Formula & Symmetry & System & Theory & Remark & Result \\
\hline
Si(100)-(2×1) with every dimer capped by one OH and one H, the OH groups aligned on one side of the row & - & C atom (bonded to 2 H, C and Ga; one of 3 alike) of intact adsorbed GaEt3, surface concentration Γ = 0.85 nm⁻² & HSE06 ΔSCF on r²SCAN+rVV10 geometries & its lab check passed, but had no case like this & E$_B$(C 1s) (adsorbate-free surface E$_{vac}$ = 0, calibrated to one experimental line) 287.60 eV \\
RuCl2(CO)3* → RuCl2(CO)2* + CO* step on ruthenium/silicon-terminated CsCl-type RuSi(110) & - & - & r²SCAN+rVV10//rev-vdW-DF2 & the same calculation in rev-vdW-DF2 missed its lab check & activation energy (E$_a$) relative to the adsorbed reactant state 0.48 eV; transition-state level on the energy profile, with the gas-phase reactant as zero -2.89 eV \\
gaseous CF3SF5 & - & name: trifluoromethylsulfur pentafluoride & ωB97M-V without VV10//ωB97X-D3(BJ) & - & dipole moment μ 0.49 D \\
gas-phase ion-pair formation e⁻ + n-C3F7I → C2F5⁻ + CF2I⁺ + e⁻ & - & parent molecule: heptafluoro-1-iodopropane & B2GP-PLYP-D3(BJ)//ωB97X-D3(BJ) & not checked against measurements & thermochemical threshold E$_{th}$(0 K) 9.86 eV \\
the gas-phase oxidative addition CoCp(CO) + SiH4 → CoH(SiH3)Cp(CO) & - & - & collision-limit rate theory on PW6B95-D3(BJ)//ωB97X-D3(BJ) & the same calculation in ωB97M-V missed its lab check on rates; no saddle was found, and the real rate may be far lower; needs a change of spin, so may be far slower; may be far slower at low pressure & log10 of the upper limit to the high-pressure rate constant (cm³ molecule⁻¹ s⁻¹) for the singlet pathway at 100 °C -9.4; log10 of the upper limit to the high-pressure rate constant (cm³ molecule⁻¹ s⁻¹) for the singlet pathway at 200 °C -9.4; log10 of the upper limit to the high-pressure rate constant (cm³ molecule⁻¹ s⁻¹) for the singlet pathway at 300 °C -9.7; log10 of the upper limit to the high-pressure rate constant (cm³ molecule⁻¹ s⁻¹) for the singlet pathway at 400 °C -10.1 \\
gas-phase reaction Te(NEtMe)2 + H2O → Te(NEtMe)(OH) + HNEtMe & - & - & r²SCAN-D4//PBE0-D3(BJ) & not checked against measurements & reaction enthalpy at 298 K -1.3 kJ/mol \\
near-interface regular oxygen atom, a-Al$_2$O$_3$ on a-InGaZn$_4$O$_7$ & - & 0.1 Å into the amorphous Al2O3 from interface 1, total charge +1, reaction: O-H → H on another O, sought towards the channel's middle & r²SCAN + harmonic transition-state theory & one path at one site in one model; only H's modes are counted; no tunnelling; not checked against measurements & H/D KIE for the forward step at 125 °C 3.6; H/D KIE for the forward step at 400 °C 2.3; reverse-rate isotope ratio, H over D, at T = 125 °C 3.7; reverse-rate isotope ratio, H over D, at T = 400 °C 2.4 \\
amorphous InGaZnO$_4$ quenched at 3 K/ps & - & In atom (with a share of the trapped electrons; neighbours O at 2.16, 2.22, 2.24, 2.27 and 2.36 Å; nearest metal Ga at 2.76 Å; 4.39 Å from the defect) at interstitial H (charge -1; as a hydroxyl; nearest metals Zn at 2.3 Å, Zn at 2.5 Å, In at 2.6 Å, In at 2.6 Å and Ga at 3.0 Å) & r2SCAN meta-GGA & not checked against measurements; a learned potential made the glass; it may ionize in a larger cell; metals trap two of the electrons, and in HSE06 such forms are almost never as stable as charge +1; without the cell's charged background, about 0.2 eV higher per unit of positive charge; with the core hole its sign may differ & initial-state In 1s core-level binding energy shift relative to the In average in the defect-free film -0.41 eV; ΔE$_B$(In 1s, initial state) with respect to the same site in the defect-free cell -0.01 eV \\
adsorbate-free Cu(111) & - & Br atom (bonded to B, and to Cu of the surface; one of 3 alike) of intact adsorbed BBr3, surface concentration Γ = 1.14 nm⁻² & PBEsol ΔSCF on r²SCAN+rVV10 geometries & not checked against measurements; at best metastable, as a reacted form is lower & Br 3d5/2 XPS chemical shift referenced to Br bonded to B in the free BBr$_3$ molecule after addition of the adsorbate-free surface's work function -2.41 eV \\
In$_2$O$_3$ (amorphous) & - & In atom (bonded to 5 O; 3.91 Å from the defect) at an O vacancy (charge +2; the missing O was bonded to 3 In; nearest metals In at 2.4 Å, In at 2.6 Å, In at 2.8 Å, In at 3.8 Å and In at 3.9 Å) & r2SCAN meta-GGA & such values missed their lab check, which had only other elements; a learned potential made the glass & ¹¹⁵In C_Q 239 MHz; electric-field-gradient (EFG) asymmetry η 0.62 \\
gas-phase dissociation AsH(NHMe)2⁺ → As(NHMe)2 + H⁺ & - & - & ωB97M-V//ωB97X-D3(BJ) & not checked against measurements & reaction energy for dissociation at 0 K 8.48 eV \\
tetragonal lead(II) titanate & P4mm & Y atom occupying a Ti lattice site, atoms exchanged with reservoirs of the pure elements & rev-vdW-DF2 with HSE06 band edges & not checked against measurements & formation energy (E$_F$ = E$_g$/2) 0.24 eV; stable charge state q at midgap E$_F$ -1 e \\
free pair of neutral cobalt and indium atoms & - & spin treatment: unrestricted, state: lowest found & scalar-relativistic Hartree-Fock & unlike r2SCAN's & net number of unpaired spins at a separation of 0.3 Å 2; net number of unpaired spins at a separation of 0.9 Å 4; net number of unpaired spins at a separation of 1 Å 4; net number of unpaired spins at a separation of 1.2 Å 2; net number of unpaired spins at a separation of 1.3 Å 4; net number of unpaired spins at a separation of 1.4 Å 4 \\
amorphous indium gallium zinc oxide with an atomic ratio of In:Ga:Zn = 1:3:2 & - & Zn atom (bonded to 4 O; 2.86 Å from the defect) at an O vacancy holding two H (charge +2; as one H on metal and a hydroxyl; the missing O was bonded to 2 Ga and 1 Zn; nearest metals Ga at 1.9 Å, Ga at 2.0 Å, Zn at 2.9 Å, Ga at 3.3 Å and Ga at 3.3 Å) & LAK on r²SCAN geometries & such values missed their lab check; a learned potential made the glass & ⁶⁷Zn C_Q 34.5 MHz \\
cubic cobalt monoaluminide (CoAl) & Pm-3m & freestanding 0.8 nm (110) film, 4-atomic-layer slab, ordered Cl adsorption on the top side at a coverage of 8.9 × 10¹⁴ atoms/cm² & DFT (PBEsol) & this method missed its lab check on elements' work functions & (Φ$_{top}$ + Φ$_{bottom}$)/2 4.95 eV \\
monoclinic Ga$_2$O$_3$ (β phase, C2/m) with a substitutional Ge density of 9.5×10²⁰/cm³ (2.5% of the Ga lattice sites) & - & periodic supercell, dopant charge state q = 0, site next to 4 O, undoped r2SCAN cell parameters, site point group m, SOC not included & r2SCAN meta-GGA & not checked against measurements; another form is close in energy, and other methods may prefer it & Fermi level referenced to the CBM in the charged, jellium-compensated undoped cell with as many conduction electrons 1.046 eV \\